| Crystal | System | Theory | Remark | Result |
|---|---|---|---|---|
| clean TiN(100) | reaction Mo(MeCp)(CO)2(NO) → O* + C8H7MoNO2* (Mo(MeCp)(CO)2(NO) = dicarbonyl(methylcyclopentadienyl)(nitrosyl)molybdenum) at a full inhibitor layer of acetylacetone (enol) (bound by Hacac → C5H7O2* + ½ H2; 3.4 per nm²), less one molecule per cell,, cell footprint 1.78 nm², gas pressure set to 10 Pa | transition-state theory on r2SCAN+rVV10 | not checked against measurements; from a constrained structure, not a true saddle; the rate leaves out the wait in a deeper state, so may be far too fast; the top may be a constrained point on the way into the layer; with estimated vibrations | Arrhenius activation energy of the reaction from the adsorbed state (250 °C) 0.43 eV; log10 of the prefactor of the reaction from the adsorbed state in s⁻¹ (250 °C) 11.1; log10 of the rate constant of the reaction from the adsorbed state in s⁻¹ (250 °C) 7.0; log10 of the reverse rate constant in s⁻¹ (250 °C) -17.3; log10 of the reaction probability per collision (250 °C) -6.3 |
| reaction Ru(acac)3* → Ru(CH3C(O)CHC(CH2)O)(acac)2* + H* on Ru(0001) precovered with 1.3 acac per nm² | 1.59 nm² cell, acac: acetylacetonate | RPBE//rev-vdW-DF2 | - | energy of the transition state less that on the clean surface, both relative to the gas 1.13 eV |
| HCN adsorbed on the Si-terminated (112) surface of tetragonal MoSi2 precovered with Si at 16.9 nm⁻² | slab cell with a surface area of 1.24 nm² | r2SCAN+rVV10//rev-vdW-DF2 | the same calculation in rev-vdW-DF2 missed its lab check on clean surfaces; the surface itself rearranges; the layer rearranges into a lower form than its reference; the layer has a lower arrangement that the search missed | adsorption energy (negative if bound) -2.03 eV; change in adsorption energy from the clean surface (positive if weaker) -0.22 eV |
| SiF2I/TaSi2(10-12) (Si-terminated) | - | rev-vdW-DF2 | this method missed its lab check | formation energy (against HF(g), SiH4(g), HI(g) and H2(g)) -4.20 eV |
| AlB2-type titanium diboride | r2SCAN lattice parameters and atomic positions | HSE06 | - | product ρλ of resistivity and mean free path (constant mean free path, along a) 20.3 ×10⁻¹⁶ Ω m²; product ρλ of resistivity and mean free path (constant mean free path, along c) 25.8 ×10⁻¹⁶ Ω m²; product ρλ of resistivity and mean free path (constant mean free path, from the conductivity's mean over directions) 21.9 ×10⁻¹⁶ Ω m² |
| CH3CHC(O)CHCHCHC adsorbed on Ir(111) | - | RPBE//rev-vdW-DF2 | the same calculation in rev-vdW-DF2 missed its lab check | formation energy (against CH4(g), H2O(g) and H2(g)) 8.98 eV |
| gas-phase reaction HfCl4 + Si(NH2)(OSiH3)3 → Hf(NHSi(OSiH3)3)Cl3 + HCl | second reactant: a molecular model of an amino group on oxide; surface modeled: silicon oxynitride | collision-limit rate theory on r2SCAN-D4//ωB97X-D3(BJ) | not checked against measurements; no saddle was found, and the real rate may be far lower; the pair has a much lower bound form, so the molecule may stay on the site instead; the new group bends back onto the metal, which a surface may not allow; a second search found a slower path, over a saddle | log10 of an upper bound on the rate constant in cm³ molecule⁻¹ s⁻¹ (100 °C, high-pressure limit) -17.2; log10 of an upper bound on the rate constant in cm³ molecule⁻¹ s⁻¹ (200 °C, high-pressure limit) -16.1; log10 of an upper bound on the rate constant in cm³ molecule⁻¹ s⁻¹ (300 °C, high-pressure limit) -15.4; log10 of an upper bound on the rate constant in cm³ molecule⁻¹ s⁻¹ (400 °C, high-pressure limit) -14.9 |
| scission of surface-bound COH into surface-bound OH and a carbon adatom on the Al/Rh termination of RhAl(110) | - | RPBE//rev-vdW-DF2 | - | activation barrier from the adsorbed reactant 1.08 eV |
| gaseous Al(CH3CH(CH2)CH3)2(N(CH3)2) | - | PBE0-D3(BJ) | - | Al-C distance (centre to ligand) 1.973 Å; Al-N distance (centre to ligand) 1.783 Å; intrinsic atomic orbital charge on the central Al 1.06 e; Bader charge on the central Al 2.31 e |
| amorphous SiO2 surface bearing 4.1 OH groups per nm² | reaction O-H* + Ru(PhEt)(Et-chd) → O-Ru(Et-chd)(PhEt·H)* (Ru(PhEt)(Et-chd) = (1-ethyl-1,4-cyclohexadiene)(ethylbenzene)ruthenium), cell footprint 1.45 nm², gas pressure set to 10 Pa | transition-state theory on ωB97M-V//r2SCAN+rVV10 | r2SCAN+rVV10 missed its lab check on sticking probabilities; a lower path may exist; an approximate top, which may be no true saddle; one patch of a glass that a learned potential made; the adsorbed and transition states count from slightly different forms of the surface; the product can fall back, so it assumes a further step that takes 1 s; the slab has a lower form; with estimated vibrations | log10 of the net rate per site in s⁻¹, ignoring competing reactions (150 °C) -5.4; log10 of the net rate per site in s⁻¹, ignoring competing reactions (250 °C) -6.9; log10 of the net rate per site in s⁻¹, ignoring competing reactions (350 °C) -8.3; log10 of the net rate per site in s⁻¹, ignoring competing reactions (450 °C) -9.3 |
| SiO2 on Si(001) (model 2) | Si dangling bond (backed by three Si, a model of the Pb1 centre) near the interface, 1.1 Å into the Si from interface 2 | HISS | one site in one model; one charge is only metastable; the same calculation in HSE06 failed its lab check | transition level above valence band of Si (0/-1) 1.46 eV |
| polar orthorhombic (Pca21) Hf0.5Zr0.5O2 with Ce on 18.8% of the cation sites | 0 GPa, Hf13Zr13Ce6O64 quasirandom supercell, single configuration | GGA-PBEsol | not checked against measurements | mean optical permittivity 5.82 |
| Si dangling bond (backed by two N and one O) with P in place of the Si near the interface of SiO2 on Si3N4 | 0.7 Å into the a-Si3N4 from interface 2 | HISS | one site in one model; the glass itself may hold the carrier; the same calculation in HSE06 missed its lab check | transition level above valence band of amorphous Si3N4 (+1/0) 0.91 eV; transition level above valence band of amorphous Si3N4 (-1/-2) 4.39 eV |
| amorphous In-Ga-Zn oxide (In:Ga:Zn = 2:1:1) | O atom (neighbours Ga at 1.82 Å (which has 4 O), In at 2.19 Å (6 O), In at 2.34 Å (6 O), In at 2.35 Å (5 O)), defect-free, quenched sample 4, 1 eV broadening, energy scale calibrated to ZnO's measured peak | LAK with a full core hole on r2SCAN geometries | not checked against measurements; a learned potential made the glass | peak cross-section of the O K-edge absorption (1st of 2 peaks) 1.05 Mb; peak cross-section of the O K-edge absorption (2nd of 2 peaks) 0.68 Mb |
| Y,Sc-codoped polar orthorhombic (Pca2_1) Hf0.5Zr0.5O2 with Y on 3.12% and Sc on 3.12% of the cation sites and compensating vacancies on 1.56% of the O sites | 0 GPa, Hf15Zr15YScO63 quasirandom supercell, single configuration | r2SCAN+rVV10 | - | density 7.986 g/cm³; effective polar phonon frequency 307 cm-1 |
| underdense amorphous InGaZnO4 of density 5.53 g/cm³ | pristine | r²SCAN | such values missed their lab check; a learned potential made the glass | mean size of the quadrupole coupling C_Q of ⁶⁷Zn (highest of 8 quenched samples) 26.8 MHz; scatter (1σ) of the mean size of the quadrupole coupling C_Q of ⁶⁷Zn (over 8 quenched samples) 1.8 MHz; mean size of the quadrupole coupling C_Q of ⁷¹Ga (mean over 8 quenched samples) 16.3 MHz; mean size of the quadrupole coupling C_Q of ⁷¹Ga (lowest of 8 quenched samples) 14.5 MHz; mean size of the quadrupole coupling C_Q of ⁷¹Ga (highest of 8 quenched samples) 17.5 MHz; scatter (1σ) of the mean size of the quadrupole coupling C_Q of ⁷¹Ga (over 8 quenched samples) 1.0 MHz |